The reaction [C6H6N]* + ZrCl4 → Cl* + [C6H6N]ZrCl3 at a full inhibitor layer of aniline (bound by aniline + OH* → C6H6N* + H2O; 4.2 per nm²), less one molecule per cell, on amorphous HfO2 with 6.7×10¹⁴ OH/cm² (1.19 nm² cell, gas at 10 Pa) was studied in transition-state theory on HSE06-D3(BJ)//r2SCAN+rVV10 (remark: not checked against measurements; from a constrained structure, not a true saddle; one patch of a glass that a learned potential made; the constraint may raise the top; the products lie above the transition state; with estimated vibrations), where its decadic logarithm of the rate coefficient in s⁻¹ for reaction out of the adsorbed state at 250 °C equals -2.7. Within rev-vdW-DF2//r2SCAN+rVV10, the reaction Ru(tmm)(CO)3 → Ru(tmm)(CO)2* + CO* (Ru(tmm)(CO)3 = tricarbonyl(trimethylenemethane)ruthenium) at a full inhibitor layer of butanethiol (bound by BuSH → C4H9S* + ½ H2; 5.9 per nm²) on clean Cu(100) (1.01 nm² cell) (remark: not checked against measurements; a product has no bond to the surface, and might desorb; a surface atom is drawn up, over an unknown barrier) is found to have an energy of the adsorbed products relative to the separated reactants of 2.13 eV. Within transition-state theory on r2SCAN+rVV10, the reaction Y(MeCp)3 → C18H20Y* + H* (by C-H scission, on the surface's metal atoms; Y(MeCp)3 = tris(methylcyclopentadienyl)yttrium) at a full inhibitor layer of butanethiol (bound by BuSH → C4H9S* + ½ H2; 5.6 per nm²) on bare TiN(100) (1.78 nm² cell, gas at 10 Pa) (remark: not checked against measurements; from a constrained structure, not a true saddle; its electronic state is in doubt; the inhibitors move aside, over an unknown barrier; the reference layer relaxed to a lower form; with estimated vibrations) is found to have a log10 of the pre-exponential factor for the reaction from the adsorbed state in s⁻¹ at 250 °C of 13.3 and a decadic logarithm of the rate coefficient in s⁻¹ for reaction out of the adsorbed state at 250 °C of -38.3. Within transition-state theory on HSE06-D3(BJ)//r2SCAN+rVV10, the reaction Ge-H* + MoO2Cl2 → Ge-MoO2Cl* + HCl on Si0.5Ge0.5(100):OH,H with OH on Si and H on Ge in each dimer, alternating sides along the row (1.22 nm² cell, gas at 10 Pa) (remark: r2SCAN+rVV10 missed its lab check on sticking probabilities; a lower path may exist; a lower, reacted state exists; one random arrangement of the alloy; with estimated vibrations) is found to have a decadic logarithm of the rate coefficient in s⁻¹ for reaction out of the adsorbed state at 250 °C of 2.8. The reaction [C7H18NO2Si]* + Ru(tmm)(CO)3 → [C7H18NO2Si]Ru(tmm)(CO)2* + CO (Ru(tmm)(CO)3 = tricarbonyl(trimethylenemethane)ruthenium) at a full inhibitor layer of (3-aminopropyl)triethoxysilane (bound by APTES + H* → SiC7H18NO2* + C2H6O; 0.7 per nm²) on amorphous SiO2 with a methylated surface, used as a model of SiOCH, having 2.8 Si-CH3 and 1.4 OH per square nanometer (1.45 nm² cell, gas at 10 Pa) was studied in transition-state theory on ωB97M-V//r2SCAN+rVV10 (remark: not checked against measurements; an unconfirmed saddle; one patch of a glass that a learned potential made; the slab may have a lower form; with estimated vibrations), where its Arrhenius activation energy E_a with the adsorbed state as initial state, T = 250 °C equals 1.83 eV, its decadic logarithm of the rate coefficient in s⁻¹ for reaction out of the adsorbed state at 250 °C equals -4.6, its decadic logarithm of the reverse reaction rate constant, k in s⁻¹, at 250 °C equals 1.1 and its log10 γ (γ = reaction probability per collision) at 250 °C equals -16.3. The reaction MoO2Br* + H2 → MoHO2* + HBr on amorphous Ta2O5 surface of 4.7 OH/nm² carrying the O-MoO2Br* product of the MoO2Br2 step O-H* + MoO2Br2 → O-MoO2Br* + HBr (1.27 nm² cell, gas at 10 Pa) was studied in transition-state theory on rev-vdW-DF2//r2SCAN+rVV10 (remark: not checked against measurements; one patch of a glass that a learned potential made; the precursor's own reaction is doubtful; the slab has a lower form), where its decadic logarithm of the reverse reaction rate constant, k in s⁻¹, at 250 °C equals 9.7, its k_B T² d ln k_des/dT for the gaseous product at 250 °C equals 0.22 eV, its decadic logarithm of the rate constant for release of the gaseous product from the surface in s⁻¹ at 250 °C equals 12.6 and its log10 γ (γ = reaction probability per collision) at 250 °C equals -16.8. The reaction MoF6 → MoF5* + F* on H-terminated Ge(100)-(2×1), one H per surface dimer atom (1.28 nm² cell, gas at 10 Pa) was studied in transition-state theory on HSE06-D3(BJ)//r2SCAN+rVV10 (remark: r2SCAN+rVV10 missed its lab check on sticking probabilities; a structure isn't fully relaxed; an electron probably moves on adsorption; its electronic state is in doubt; with estimated vibrations), where its decadic logarithm of the rate coefficient in s⁻¹ for reaction out of the adsorbed state at 250 °C equals -2.8. MoO2Cl2 adsorbed on a full inhibitor layer of pyridine (bound by pyridine → C5H4N* + ½ H2; 4.2 per nm²) on bare Pt(111) (1.67 nm² cell) was studied in rev-vdW-DF2//r2SCAN+rVV10 (remark: not checked against measurements; the adsorbed precursor is ionized, so this holds only at about one per cell), where its E_ads of the molecule (negative = bound) equals -0.83 eV. Within r2SCAN+rVV10, the reaction C8H20NSi* + H2 → SiMe2(nBu)(NMe2) + H* at a full inhibitor layer of butyl(dimethylamino)dimethylsilane (bound by SiMe2(nBu)(NMe2) → SiC8H20N* + ½ H2; 2.0 per nm²) on clean W(110) (1.48 nm² cell) is found to have a H–C separation at the saddle point for the bond that forms of 1.35 Å, a H-H separation in the transition state, bond broken in the reaction of 2.50 Å, a C-W interatomic distance at the TS geometry (min. of 3 bonds broken in the reaction) of 2.47 Å, a longest carbon–tungsten distance in the transition state among the 3 such bonds broken in the reaction of 3.64 Å, a d_TS(N–W) of the bond cleaved in the reaction of 2.41 Å and a lower limit of the transition-state imaginary frequency of 862 cm-1. Within transition-state theory on HSE06-D3(BJ)//r2SCAN+rVV10, the reaction MoCp2H2 → MoH(C5H5)2* + H* (MoCp2H2 = bis(cyclopentadienyl)dihydridomolybdenum) on amorphous MoO3 with an OH density of 4.1 nm⁻², as a model of native Mo oxide (1.46 nm² cell, gas at 10 Pa) (remark: r2SCAN+rVV10 missed its lab check on sticking probabilities; one patch of a glass that a learned potential made; the path was followed in a higher electronic state) is found to have a decadic logarithm of the rate coefficient in s⁻¹ for reaction out of the adsorbed state at 250 °C of -1.8, a decadic logarithm of the reverse reaction rate constant, k in s⁻¹, at 250 °C of 11.5 and a log10 of the forward rate per site in s⁻¹ at 250 °C, ignoring the reverse reaction of -1.8. The reaction [C2H3O2]* + CoCp2 → C5H5* + [C2H3O2]Co(C5H5)* (CoCp2 = bis(cyclopentadienyl)cobalt) at a full inhibitor layer of acetic acid (bound by AcOH → C2H3O2* + ½ H2; 7.6 per nm²) on clean Ru(0001) (1.57 nm² cell, gas at 10 Pa) was studied in transition-state theory on r2SCAN+rVV10 (remark: not checked against measurements; from a constrained structure, not a true saddle; the final products' energy is unknown; with estimated vibrations), where its log10(r_net / s⁻¹) per site at 150 °C, competing reactions neglected equals -53.1, its log10(r_net / s⁻¹) per site at 250 °C, competing reactions neglected equals -43.1 and its log10(r_net / s⁻¹) per site at 350 °C, competing reactions neglected equals -36.3. Within transition-state theory on optB88-vdW//r2SCAN+rVV10, the reaction Mo(cht)(CO)2* + H2 → Mo(cht)(CO)(H2)* + CO on Cu2O(100) with 5.6 bridging OH per nm² (a model of copper's native oxide), carrying the product of Mo(cht)(CO)3 → Mo(cht)(CO)2* + CO (1.43 nm² cell, gas at 10 Pa) (remark: not checked against measurements; an unconfirmed saddle; the adsorbed and transition states count from slightly different forms of the surface; with estimated vibrations) is found to have a decadic logarithm of the rate coefficient in s⁻¹ for reaction out of the adsorbed state at 250 °C of -1.6. Within transition-state theory on r2SCAN+rVV10, Mo(CO)6 adsorbed on a full inhibitor layer of octylphosphonic acid (bound by OctPO3H2 + NH2* → PC8H18O3* + NH3; 4.3 per nm²) on a-Si3N4 with an areal density of 4.3 per nm² for NH2 and 4.3 per nm² for NH (1.16 nm² cell, gas at 10 Pa) (remark: not checked against measurements; one patch of a glass that a learned potential made; the slab has a lower form; with estimated vibrations) is found to have a log10 θ_eq of the intact molecule at 250 °C, neglecting reactions of -8.7. Within r2SCAN+rVV10, the reaction Hf(NMe2)4 → C8H23HfN4* + H* (by C-H scission; Hf(NMe2)4 = tetrakis(dimethylamido)hafnium) at a full inhibitor layer of aniline (bound by aniline → C6H6N* + ½ H2; 3.4 per nm²), less one molecule per cell, on pristine W-terminated WC(0001) surface (0.88 nm² cell) (remark: not checked against measurements; crowded by its periodic images; the layer has a lower form) is found to have an activation energy E_a referenced to the adsorbed state of 0.48 eV. Within rev-vdW-DF2//r2SCAN+rVV10, tetrakis(dimethylamido)hafnium adsorbed on a full inhibitor layer of bis(dimethylamino)dimethylsilane (bound by SiMe2(NMe2)2 + H* → SiC4H12N* + C2H7N; 2.8 per nm²) on wurtzite CoO(0001) with 5.7 bridging OH per nm² (a model of native cobalt oxide) (1.40 nm² cell) (remark: not checked against measurements; this method nearly closes the oxide's gap) is found to have an E_ads of the molecule (negative = bound) of -0.57 eV. Within r2SCAN+rVV10, the reaction Mo(CO)6 → Mo(CO)5* + CO at a full inhibitor layer of octylphosphonic acid (bound by OctPO3H2 → OctPO3H2*; 4.5 per nm²), less one molecule per cell, on amorphous Al2O3 with 7.2×10¹⁴ OH/cm² (1.11 nm² cell) (remark: an unconfirmed saddle; one patch of a glass that a learned potential made; the reference layer relaxed to a lower form; the slab has a lower form) is found to have a Mo–O distance between the reacting atoms in the transition state of 3.59 Å and a Mo–C distance between the reacting atoms in the transition state of 2.89 Å.